First-principles data

orthorhombic SbTlZn in Pnma, No. 62 / r2SCAN+rVV10 / mean Bader charge (Zn) 0.28 e / mean Bader charge (Tl) 0.32 e / mean Bader charge (Sb) -0.60 e
trigonal CoF6Mg in P-31c, No. 163 / r2SCAN+U / net moment 0.0 μB/atom
monoclinic CaGa3Ge in Cm, No. 8 / DFT (r2SCAN) / shear modulus 29.0 GPa / Young's modulus 74.2 GPa / Poisson ratio 0.28 / density 5.16 g/cm³ / hydrostatic bulk modulus 53.2 GPa / universal anisotropy index 0.95
triclinic Ni6Pt2Sb in P-1, No. 2 / DFT (r2SCAN) / site moments (Pt) 0.26 μB
Ag3SbF8 in C222 / r2SCAN+rVV10 / electrons per atom (filled shells, Ag 4d) 9.9 / band centre from the valence band top (filled shells, Ag 4d) -1.49 eV / electrons per atom (filled shells, Sb 5s) 0.6 / band centre from the valence band top (filled shells, Sb 5s) -10.05 eV / electrons per atom (filled shells, Sb 5p) 0.8 / band centre from the valence band top (filled shells, Sb 5p) -6.98 eV
tetragonal As4AuLa2Ni3 in P-4m2, No. 115 / DFT (r2SCAN) / energy of formation -0.9 eV/atom
hexagonal BiC2STi4 in P-6m2, No. 187 / DFT (r2SCAN) / colour CIELAB (L*) 76 / colour CIELAB (a*) -1 / colour CIELAB (b*) 9 / colour CIELAB (C*) 9
rhombohedral Ga6Pt8Rh in R-3, No. 148 / DFT (r2SCAN) / volume 16 Å³/atom
monoclinic NiZn13 in C2/m, No. 12 / DFT (r2SCAN) / elastic constant (C44) 47.7 GPa / elastic constant (C55) 32.4 GPa / elastic constant (C66) 60.5 GPa / elastic constant (C15) -5.7 GPa / elastic constant (C25) 1.6 GPa / elastic constant (C35) 17.3 GPa
cubic Al7Sc in Fm-3m, No. 225 / DFT (r2SCAN) / mean Bader charge (Sc) 1.26 e / mean Bader charge (Al) -0.18 e
tetragonal AgTe2Tl in P4/nmm, No. 129 / r2SCAN+rVV10 / energy of formation -0.2 eV/atom; vs experimental value: AgTe2Tl (phase not stated): formation enthalpy = -0.185 eV/atom (298 K, EMF)
trigonal BaBr6NaNp in P-31c, No. 163 / r2SCAN+rVV10 / energy above hull 78 meV/atom / cohesive energy 3.95 eV/atom / density 4.43 g/cm³ / formation energy with spin-orbit coupling -2.012 eV/atom
monoclinic InS3Si in C2/m, No. 12 / r2SCAN+rVV10 shifted to the HSE06 gap / computed onset above band gap 0.43 eV / onset of direct absorption at 10 per μm 2.82 eV / direct absorption at 589 nm 0.00 per μm / efficiency of an ideal solar cell 0.5 μm thick by direct absorption 7.8 %
V4MoFe3 in Pmmm / DFT (r2SCAN) / net moment 0.3 μB/atom
CaAgFeF6 in P42nm / r2SCAN+U / distance to the next valence band of its spin 0.00 eV
rhombohedral InRhSc4Zn2 in R-3m, No. 166 / DFT (r2SCAN) / shear modulus 43.1 GPa / Young's modulus 112 GPa / Poisson ratio 0.30 / density 5.79 g/cm³ / hydrostatic bulk modulus 91.7 GPa / universal anisotropy index 0.94